First-principles data

## Pt (#225), (110)-oriented surface, 4.2 Å film
DFT-PBE results
mean density of states in a window of roughly ±0.2 eV centred on EF: 2.687 states/eV per atom

## IrCoCdSi (#99), (110)-oriented surface, 6.0 Å film
DFT-r2SCAN results
mean density of states in a window of roughly ±0.2 eV centred on EF: 0.529 states/eV per atom
spin polarisation in the vicinity of the Fermi level: -5.85 %
largest atomic spin magnetic moment: 1.137 μ_B